crystal; system; theory; remark; result
clean Ru(0001); "reaction Hthd → C11H19O2* + H* (by C-H scission; Hthd = 2,2,6,6-tetramethyl-3,5-heptanedione (enol)), 1.57 nm² cell"; r²SCAN+rVV10; not checked against measurements; reaction energy (from the separated reactants to the adsorbed products, with the surface annealed) -2.59 eV
clean W(110); reaction SiMe3(NHSiMe3) → Si2C5H16N* + CH3* (SiMe3(NHSiMe3) = hexamethyldisilazane), 1.13 nm² cell; optB88-vdW//r²SCAN+rVV10; not checked against measurements; reaction energy (from the separated reactants to the adsorbed products, with the surface annealed) -1.63 eV
OH-terminated amorphous TiO2 (4.1 OH nm⁻²); reaction pyridine → C5H5N(H)* (in which the surface's O-H bond parts, with what it took from the surface in brackets), 1.46 nm² cell; r²SCAN+rVV10; "not checked against measurements; one patch of a glass that a learned potential made"; reaction energy (from the separated reactants to the adsorbed products) -1.44 eV
amorphous Al2O3 with 7.2 OH per nm²; "reaction O-[C6H15Si]* + MoO2Cl2 → O-MoOCl2(O[C6H15Si])* at a full inhibitor layer of butyl(dimethylamino)dimethylsilane (bound by SiMe2(nBu)(NMe2) + H* → SiC6H15* + C2H7N; 2.7 per nm²), 1.11 nm² cell"; HSE06-D3(BJ)//r²SCAN+rVV10; "not checked against measurements; one patch of a glass that a learned potential made; the slab has a lower form"; reaction energy (from the separated reactants to the adsorbed products) -0.79 eV
O-assisted acetylacetonate decomposition (acac* + O* → CH3C(O)CC(CH3)O* + OH*) on Ir(111); acac: acetylacetonate; rev-vdW-DF2; not checked against measurements; reaction energy (each species adsorbed separately) -0.13 eV
amorphous HfO2 with 6.7 OH per nm²; "reaction O-H* + HfCpCl3 → O-HfCl3* + CpH (HfCpCl3 = trichloro(cyclopentadienyl)hafnium) at a full inhibitor layer of bis(dimethylamino)dimethylsilane (bound by SiMe2(NMe2)2 + H* → SiC4H12N* + C2H7N; 1.7 per nm²), less one molecule per cell,, 1.19 nm² cell"; ωB97M-V//r²SCAN+rVV10; "not checked against measurements; includes a rearrangement of the surface; one patch of a glass that a learned potential made; other bonds change too"; reaction energy (from the separated reactants to the adsorbed products) -1.60 eV
cyclo[CH(SiH3)CHCHCHCH]* → Cp(ads) + SiH3* on the Si-terminated (10-12) surface of TaSi2; -; RPBE//rev-vdW-DF2; "not checked against measurements; an adsorbed state has a lower form, perhaps behind a barrier"; reaction energy (each species adsorbed separately) -0.48 eV
reaction Al(MeCp)I2* → Al(MeCp)I* + I* on Al/Sc-terminated Al3Sc(111); -; rev-vdW-DF2; "this method puts whole depositions too far uphill; an adsorbate has partly split"; reaction energy (each species adsorbed separately) -0.13 eV
CHNH* dissociation into CH* and NH* on Pt(111); -; rev-vdW-DF2; not checked against measurements; reaction energy (each species adsorbed separately) -0.34 eV
reaction NO* → N* + O* on Mo/Si-terminated tetragonal MoSi2(110); -; rev-vdW-DF2; not checked against measurements; reaction energy (each species adsorbed separately) -2.56 eV
the reaction (CH3)3CN* + O* → CH3C(CH2)(CH3)N* + OH* on Mo(111); -; RPBE//rev-vdW-DF2; not checked against measurements; reaction energy (each species adsorbed separately) 0.39 eV
alpha-cristobalite SiO2 (101) surface, single silanol coverage 4.9 /nm²; "reaction O-Hf(NEtMe)3* → O-HfH(NEtMe)2* + MeN=CHMe (β-hydride elimination; following O-H* + Hf(NEtMe)4 → O-Hf(NEtMe)3* + HNEtMe; the grafted Hf is bonded to one O and one OH of the surface), 1.63 nm² cell"; HSE06-D3(BJ)//r²SCAN+rVV10; not checked against measurements; "reaction energy (to the separated products) 2.24 eV; reaction energy (to the separated products, at the best site found) 2.11 eV; reaction energy (to the adsorbed products, before desorption) 1.32 eV; desorption energy of the gaseous product 0.92 eV"
fragmentation of surface-bound Mo(NH)I3 into surface-bound MoI3 and NH on the (001) face of beta-Mo2N terminated by molybdenum and nitrogen; -; rev-vdW-DF2; "this method puts whole depositions too far uphill; the program warned about an electronic state"; reaction energy (each species adsorbed separately) 0.39 eV
step in which adsorbed TaCl5 and adsorbed AlCl2 react to give adsorbed TaCl4 and adsorbed AlCl3 on Al-terminated Al3Ta(110); -; rev-vdW-DF2; "this method puts whole depositions too far uphill; the program warned about an electronic state"; reaction energy (each species adsorbed separately) -1.44 eV
the reaction CH3CH2OH* + Cl* → CH3CH2O* + HCl* on Ni(111); -; RPBE//rev-vdW-DF2; not checked against measurements; reaction energy (each species adsorbed separately) 1.06 eV
Si(100)-(2×1), with one F on each dimer atom; "etch step (*Ge)2(*GeF)SiF + F2(g) → (*Ge)2SiF2 + *GeF2 (F2 breaking the Si-Ge dimer bond; Ge in place of three of the site's Si neighbours), 1.18 nm² cell"; r²SCAN+rVV10; not checked against measurements; reaction energy (from the separated reactants to the product) -7.68 eV
reaction Ni(iPr-dad)2* → Ni(iPr-dad)* + iPr-dad* on Si-terminated NiSi2(111); iPr-dad: 1,4-diisopropyl-1,4-diazabutadiene; rev-vdW-DF2; this method puts whole depositions too far uphill; reaction energy (each species adsorbed separately) -3.21 eV
surface reaction NH3(ads) + F(ads) → NH2(ads) + HF(ads) on the Si-terminated (011) surface of MnP-type RhSi (lattice parameters b < a < c); -; rev-vdW-DF2; not checked against measurements; reaction energy (each species adsorbed separately) 1.56 eV
Al(CH3CH(CH2)CH3)2(ad) → Al(CH3CH(CH2)CH3)(ad) + CH3CH(CH2)CH3(ad) on CoAl(110) (Al/Co-terminated); -; r²SCAN+rVV10//rev-vdW-DF2; "this method puts whole depositions too far uphill; the slab's lower magnetic state isn't used"; reaction energy (each species adsorbed separately) -0.43 eV
reaction Al(Me-amd)(C2H5)* → Al(C2H5)* + Me-amd* on Al-terminated θ-CuAl2(001); Me-amd: N,N'-dimethylacetamidinate; optB88-vdW//rev-vdW-DF2; this method puts whole depositions too far uphill; reaction energy (each species adsorbed separately) 0.35 eV
vitreous InGaZnO4; reaction Zn-O + H2O → Zn-OH + H-O of one molecule with one Zn-O bond, at one 1.99 Å bond picked for a low product, with the attacked Zn bonded to 4 O, and the leaving O to 1 Ga, 1 Zn and 1 In at angles of 100° and 116° to the bond; PBE0-D3(BJ) on r²SCAN+rVV10 geometries; "the same calculation in r2SCAN+rVV10 missed its lab check on reaction energies; a learned potential made the glass; other bonds change too; the search is unsure in glasses with a metal; the molecule falls apart with no barrier; includes a lasting rearrangement of the glass"; reaction energy (from the free gas and the empty glass, negative if favourable) -0.54 eV
amorphous MoO3 with an OH density of 4.1 nm⁻², as a model of native Mo oxide; "reaction C3H9OSi* + H* → C3H10OSi at a full inhibitor layer of (dimethylamino)trimethylsilane (bound by SiMe3(NMe2) + H* → SiC3H9* + C2H7N; 2.7 per nm²), 1.46 nm² cell"; r²SCAN+rVV10; "this method missed its lab check on layers' densities and losses; one patch of a glass that a learned potential made"; "reaction energy (to the adsorbed products) 0.56 eV; reaction energy (to the separated products) 1.15 eV; desorption energy of the gaseous product 0.59 eV"
step in which adsorbed TiF4 and adsorbed AlH2 react to give adsorbed AlH2F and adsorbed TiF3 on Al-terminated Al3Ti(110); -; optB88-vdW//rev-vdW-DF2; this method puts whole depositions too far uphill; reaction energy (each species adsorbed separately) 0.41 eV
vitreous HfSiO4; reaction Hf-O + H2O → Hf-OH + H-O of one molecule with one Hf-O bond, at one 2.07 Å bond picked as typical, with the attacked Hf bonded to 6 O, and the leaving O to 3 Hf at angles of 98° and 138° to the bond; r²SCAN on r²SCAN+rVV10 geometries; "the same calculation in r2SCAN+rVV10 missed its lab check on reaction energies; a learned potential made the glass; other bonds change too; the search is unsure in glasses with a metal; the attacked bond doesn't fully break"; reaction energy (from the free gas and the empty glass, negative if favourable) -0.02 eV
TiN(111), with a full layer of NH in the places of the next N; reaction N-H* + MoCl5 → N-MoCl4* + HCl, 0.93 nm² cell; optB88-vdW//r²SCAN+rVV10; not checked against measurements; "reaction energy (from the separated reactants to the adsorbed products) -0.66 eV; reaction energy (from the separated reactants to the separated products) -0.35 eV; reaction energy (from the separated reactants to the separated products, with the surface annealed) -2.00 eV; desorption energy of the gaseous product 0.31 eV"
reaction Al(CH3CH(CH2)CH3)2(CH2CHCH2)* → Al(CH3CH(CH2)CH3)2* + CH2CHCH2* on Al/Rh-terminated RhAl(110); -; r²SCAN+rVV10//rev-vdW-DF2; "this method puts whole depositions too far uphill; a bond is so stretched that an adsorbate may be little more than its pieces"; reaction energy (each species adsorbed separately) -0.52 eV
surface reaction RhCl(CO)2* + Zn* ⟶ Rh(CO)2* + ZnCl* on the Rh(111) slab; -; r²SCAN+rVV10//rev-vdW-DF2; "this method puts whole depositions too far uphill; the slab's lower magnetic state isn't used"; reaction energy (each species adsorbed separately) -0.08 eV
scission of CHCHCC* into CCHCC* and H* on the (011) face of PtSi terminated by Si (axes b < a < c); -; r²SCAN+rVV10//rev-vdW-DF2; not checked against measurements; reaction energy (each species adsorbed separately) 0.71 eV
reaction NiCp(NO)* → Ni(Cp)* + NO* on Al/Ni-terminated NiAl(110); -; rev-vdW-DF2; this method puts whole depositions too far uphill; reaction energy (each species adsorbed separately) 0.05 eV
reaction P2* → 2 P* on Ni-terminated δ-Ni2Si(100) (axes b < a < c); -; optB88-vdW//rev-vdW-DF2; "not checked against measurements; the surface itself rearranges"; reaction energy (each species adsorbed separately) -0.57 eV
SiHN(CH3)2* → SiN(CH3)2* + H* on C49 TiSi2(021) (Si-terminated, a < c < b setting); -; rev-vdW-DF2; not checked against measurements; reaction energy (each species adsorbed separately) -0.32 eV
Ti–Br bond scission in TiBr* to give Ti* and Br* on Al-terminated γ-TiAl(110); -; RPBE//rev-vdW-DF2; this method puts whole depositions too far uphill; reaction energy (each species adsorbed separately) 0.90 eV